Simulation summary

- rhombohedral NiZrO3 (space group R-3): r2SCAN meta-GGA highest zone-center phonon frequency of the computed cell 660.5 1/cm, largest on-site spin moment 1.687 μB
- NbTa2C3 (space group C2/m): PET-OMAD-S (machine-learned potential) highest zone-center phonon frequency of the computed cell 689.0 1/cm
- triclinic Cs2H2TeSe (space group P1): DFT (PBEsol) highest zone-center phonon frequency of the computed cell 2285 1/cm
- tetragonal YGaO2S (space group P4mm): BEEF-vdW highest zone-center phonon frequency of the computed cell 609.4 1/cm
- rhombohedral La2CoNiO6 (space group R-3): DFT (PBEsol) (remark: doubtful) highest zone-center phonon frequency of the computed cell 564.0 1/cm, enthalpy of mixing ΔH_mix from the R-3c end members LaNiO3 and LaCoO3 1.778 meV/atom
- fluorite-type strontium dibromide: DFT (PBEsol) highest zone-center phonon frequency of the computed cell 137.3 1/cm
- hexagonal Ca3NP (space group P6_3/mmc): HSE06 hybrid DFT highest zone-center phonon frequency of the computed cell 654.8 1/cm
- Cs3Rb3H3BrCl2 (space group Cm): r2SCAN meta-GGA highest zone-center phonon frequency of the computed cell 562.7 1/cm, enthalpy of mixing ΔH_mix from the R3m end members CsRbHCl and CsRbHBr 1.339 meV/atom
- tetragonal MgCdPbZnSe4 (space group I-4): WC highest zone-center phonon frequency of the computed cell 276.0 1/cm, enthalpy of mixing ΔH_mix from the I-42m end members Mg2PbZnSe4 and Cd2PbZnSe4 0.849 meV/atom
- triclinic LiCuInAlTe2S2 (space group P1): HSE06 hybrid DFT highest zone-center phonon frequency of the computed cell 419.3 1/cm, enthalpy of mixing ΔH_mix from the I-4 end members LiCuInAlTe4 and LiCuInAlS4 28.96 meV/atom
- orthorhombic MgZnSeS (space group Pna2_1): DFT (PBEsol) highest zone-center phonon frequency of the computed cell 349.0 1/cm, enthalpy of mixing ΔH_mix from the Pna21 end members MgZnS2 and MgZnSe2 0.004 meV/atom
- orthorhombic Ti2BiAs3 (space group Fmm2): PET-MAD-S 1.6 (machine-learned potential) highest zone-center phonon frequency of the computed cell 303.8 1/cm
- orthorhombic Pt2Au (space group Fmmm): EAM (force field) highest zone-center phonon frequency of the computed cell 147.5 1/cm
- orthorhombic Hg4Se2STe (space group Amm2): SevenNet-l3i5+D3(BJ) (machine-learned potential) highest zone-center phonon frequency of the computed cell 233.9 1/cm, enthalpy of mixing ΔH_mix from the Amm2 end members Hg4S3Te and Hg4Se3Te 0.970 meV/atom
- trigonal BiSI (bismuth thioiodide) (space group P3m1): rVV10 highest zone-center phonon frequency of the computed cell 225.7 1/cm
- monoclinic Fr2AgAuS2 (space group C2/m): r2SCAN meta-GGA highest zone-center phonon frequency of the computed cell 325.1 1/cm, enthalpy of mixing ΔH_mix from the Cmcm end members FrAgS and FrAuS -1.334 meV/atom
- SrO2 (space group I4/mmm): r2SCAN meta-GGA highest zone-center phonon frequency of the computed cell 928.9 1/cm
- tetragonal CuAlI4 (space group I-4): Hartree-Fock highest zone-center phonon frequency of the computed cell 349.6 1/cm
- trigonal Ba3Sc2ZrS9 (space group P-3m1): MACE-MPA-0 (machine-learned potential) highest zone-center phonon frequency of the computed cell 383.2 1/cm
- Au8SnSi (space group P-42m): PET-OMat-S (machine-learned potential) highest zone-center phonon frequency of the computed cell 307.9 1/cm
- tetragonal Co4Ni4AsP3 (space group I4mm): r2SCAN meta-GGA highest zone-center phonon frequency of the computed cell 472.7 1/cm, enthalpy of mixing ΔH_mix from the P4/nmm end members CoNiP and CoNiAs 8.316 meV/atom
- monoclinic AgHfNbO5 (space group C2/c): DFT (PBEsol) highest zone-center phonon frequency of the computed cell 893.4 1/cm
- chalcopyrite copper aluminium disulphide: DFT-LDA highest zone-center phonon frequency of the computed cell 445.2 1/cm
- orthorhombic Sr3SSe2 (space group Immm): r2SCAN meta-GGA highest zone-center phonon frequency of the computed cell 214.4 1/cm
- trigonal Fr2MgZnI6 (space group P-3m1): B3PW91 highest zone-center phonon frequency of the computed cell 220.2 1/cm
- tetragonal KHg2GaSe4 (space group I-4): r2SCAN meta-GGA highest zone-center phonon frequency of the computed cell 225.4 1/cm
- MgZnHgO3 (space group P2/m): SevenNet-l3i5+D3(BJ) (machine-learned potential) highest zone-center phonon frequency of the computed cell 699.9 1/cm, enthalpy of mixing ΔH_mix from the R-3m end members Zn2HgO3 and Mg2HgO3 0.339 meV/atom
- monoclinic Mg2CdHgZn2Te6 (space group P2): PET-OMat-S (machine-learned potential) highest zone-center phonon frequency of the computed cell 253.9 1/cm, enthalpy of mixing ΔH_mix from the P2 end members MgCdZnTe3 and MgHgZnTe3 0.267 meV/atom
- tetragonal K2Li2STe (space group P4mm): DFT (PBEsol) highest zone-center phonon frequency of the computed cell 402.0 1/cm
- monoclinic Cs6B2S5O (space group Pm): r2SCAN meta-GGA highest zone-center phonon frequency of the computed cell 1309 1/cm, enthalpy of mixing ΔH_mix from the P63/m end members Cs3BO3 and Cs3BS3 0.585 meV/atom
- monoclinic YPbGe (space group Pm): MACE-MPA-0 (machine-learned potential) highest zone-center phonon frequency of the computed cell 163.0 1/cm, enthalpy of mixing ΔH_mix from the Cmcm end members YGe2 and YPb2 86.76 meV/atom
- monoclinic Ca2Ti2SnSiO10 (space group C2): rigid-ion Morse (force field) highest zone-center phonon frequency of the computed cell 941.6 1/cm